DFT results

Compound & Symmetry & Functional & Result & experiment \\
\hline
KCuO & I4/mmm, no. 139 & r2SCAN shifted to the HSE06 gap & refractive index perpendicular to the c axis at 589 nm 2.02; refractive index along the c axis at 589 nm 1.86 & - \\
calcium gadolinium aluminate (CaGdAlO₄) & I4mm, no. 107 & r2SCAN shifted to the HSE06 gap & refractive index perpendicular to the c axis at 589 nm 1.94; refractive index along the c axis at 589 nm 1.98 & CaGdAlO4 (I4/mmm): refractive index = 1.916 (at 1060 nm) \\
CdSe₆Br₂ & C2/m, no. 12 & r2SCAN+rVV10 shifted to the HSE06 gap & refractive index along the c axis at 589 nm 2.73; refractive index along a* (λ = 589 nm) 2.81; refractive index for 589 nm light polarised parallel to the b-axis 2.99 & - \\
PtSe₂Cl₂ & C2/m, no. 12 & r2SCAN+rVV10 shifted to the HSE06 gap & n(589 nm) at 22° from the a axis 2.96; refractive index for 589 nm light polarised parallel to the b-axis 5.28; n(589 nm) at 13° from c 5.22 & - \\
C13H13FO4S & P-1 & r2SCAN+rVV10 shifted to the HSE06 gap & n(589 nm) at 51° from the b axis 1.58; n(589 nm) at 29° from c 1.79; n(589 nm) at 27° from the a axis 1.87 & - \\
SrZn3(CO3)4 & R32 & r2SCAN shifted to the HSE06 gap & refractive index perpendicular to the c axis at 589 nm 1.79; refractive index along the c axis at 589 nm 1.60 & - \\
Sr₂AcPaSb₄ & P2/m, no. 10 & r2SCAN shifted to the HSE06 gap+SOC & principal refractive index at 589 nm (axis close to the bc-plane normal) 2.92; refractive index for 589 nm light polarised parallel to the b-axis 3.25; n(589 nm) at 9° from c 3.15 & - \\
kasolite (PbUSiO₆·H₂O) & - & r2SCAN shifted to the HSE06 gap & refractive index for 589 nm light polarised parallel to the b-axis 1.93; refractive index at 589 nm nearly normal to the ab plane 1.94; n(589 nm) at 5° from the a axis 2.02 & refractive index = 1.91 (kasolite, at 589 nm) \\
Sn2SiSe4 & P21/c & r2SCAN+rVV10 shifted to the HSE06 gap & refractive index for 589 nm light polarised parallel to the b-axis 3.30; refractive index at 589 nm nearly normal to the ab plane 3.50; n(589 nm) at 3° from the a axis 3.66 & - \\
CaBi₂O₅ & Pbca, no. 61 & r2SCAN shifted to the HSE06 gap & a-axis refractive index at 589 nm 2.43; refractive index for 589 nm light polarised parallel to the b-axis 2.49; refractive index along the c axis at 589 nm 2.30 & - \\
PaBr₁₁ & P-1, no. 2 & r2SCAN+rVV10 shifted to the HSE06 gap & n(589 nm) at 30° from the b axis 1.89; n(589 nm) at 55° from c 2.36; n(589 nm) at 43° from the a axis 2.88 & - \\
Rb₂AuNpO₆ & I4/mmm, no. 139 & r2SCAN shifted to the HSE06 gap+SOC & refractive index perpendicular to the c axis at 589 nm 3.16; refractive index along the c axis at 589 nm 2.01 & - \\
lead zirconium oxide (PbZrO₃) & R-3, no. 148 & r2SCAN+rVV10 shifted to the HSE06 gap & refractive index perpendicular to the c axis at 589 nm 2.27; refractive index along the c axis at 589 nm 2.18 & PbZrO3 (Pbam): refractive index = 2.18 (at 589 nm, middle principal value), refractive index = 2.2 (at 589 nm, greatest principal value) \\
SrNi₂F₆ & P-31m, no. 162 & r2SCAN+U shifted to the HSE06 gap & refractive index perpendicular to the c axis at 589 nm 1.49; refractive index along the c axis at 589 nm 1.48 & - \\
La₃TaO₇ & P-1, no. 2 & r2SCAN shifted to the HSE06 gap & n(589 nm) at 29° from c 2.06; n(589 nm) at 46° from the a axis 2.07; n(589 nm) at 35° from the b axis 2.09 & - \\
SrV(AsO₄)₂ & C2/m, no. 12 & r2SCAN+U shifted to the HSE06 gap & n(589 nm) at 4° from the b axis 1.88; n(589 nm) at 16° from c 1.90; n(589 nm) at 20° from the a axis 1.99 & - \\
Cs₂KGa₉ & I-4m2, no. 119 & r2SCAN shifted to the HSE06 gap & refractive index perpendicular to the c axis at 589 nm 4.52; refractive index along the c axis at 589 nm 5.87 & - \\
RbCuIrBr₆ & C2, no. 5 & r2SCAN+rVV10 shifted to the HSE06 gap & refractive index for 589 nm light polarised parallel to the b-axis 2.09; n(589 nm) at 13° from c 1.96; n(589 nm) at 13° from the a axis 2.20 & - \\
Tb2O(SeO3)2 & P42/ncm & r2SCAN shifted to the HSE06 gap & refractive index perpendicular to the c axis at 589 nm 1.97; refractive index along the c axis at 589 nm 2.04 & - \\
SrCo2(HAsO4)(AsO4)(OH)·H2O & P21/c & r2SCAN+U shifted to the HSE06 gap & refractive index for 589 nm light polarised parallel to the b-axis 1.77; n(589 nm) at 4° from the a axis 1.78; refractive index at 589 nm nearly normal to the ab plane 1.80 & - \\
tetragonal sodium niobium oxide & P4/mbm, no. 127 & r2SCAN shifted to the HSE06 gap & refractive index perpendicular to the c axis at 589 nm 2.33; refractive index along the c axis at 589 nm 2.32 & - \\
HgH₂SCl₂ & Cmc2₁, no. 36 & r2SCAN+rVV10 shifted to the HSE06 gap & a-axis refractive index at 589 nm 2.03; refractive index for 589 nm light polarised parallel to the b-axis 2.01; refractive index along the c axis at 589 nm 2.16 & - \\
InGa2I3 & I4/mmm & r2SCAN+rVV10 shifted to the HSE06 gap & refractive index perpendicular to the c axis at 589 nm 3.32; refractive index along the c axis at 589 nm 3.35 & - \\
SnClF3 & R-3 & r2SCAN+rVV10 shifted to the HSE06 gap & refractive index perpendicular to the c axis at 589 nm 1.54; refractive index along the c axis at 589 nm 1.72 & - \\